Computed values

PET-OMAD-S (machine-learned potential) run on Ga3Al2As4Sb (Imm2), (010) surface, 6.2 Å film finished: γ_surf = 0.67 J/m^2
DFT (PBEsol) run on Al2GaP2As (11-20) (P3m1), thickness t = 5.9 Å finished: conduction band minimum below the vacuum level = 5.17 eV
DFT (PBE) run on VB2, (11-20) slab, roughly 8 Å in thickness, outermost V sites occupied by Ta finished: DOS within ~0.2 eV of EF = 0.258 states/eV per atom
DFT (PBEsol) run on Ta2NbC3 (P-3m1), neutral V_C (next to 3 Nb and 3 Ta), 24-atom supercell, referenced to the pure elements finished: formation energy E_f = 0.58 eV